Computed values

B3LYP-D4/C-PCM with no outer waters run on [TeOF6]²⁻ in aqueous solution, pentagonal bipyramid, 2S+1 = 1 finished: largest harmonic wavenumber = 748 cm-1
B3LYP-D4/C-PCM with no outer waters run on [Ga(C3H5NO2S)(H2O)3]⁺ in aqueous solution, octahedral, singlet, ligand bound by 1 amine N, 1 carboxyl O and 1 thiol S; ligand, in any protonation state: L-cysteinate finished: largest harmonic wavenumber = 3797 cm-1
B3LYP-D4/C-PCM with no outer waters run on uncharged aqueous species [MnCl3(H2O)3], six-coordinate octahedral, quintet spin state finished: largest harmonic wavenumber = 3825 cm-1
B3LYP-D4/C-PCM with no outer waters run on aqueous [Hg(C2H3N3)(OH)(H2O)]⁺, T-shaped, singlet, ligand bound by 1 ring N, protonated at ring N; ligand, in any protonation state: 1,2,4-triazole finished: largest harmonic wavenumber = 3841 cm-1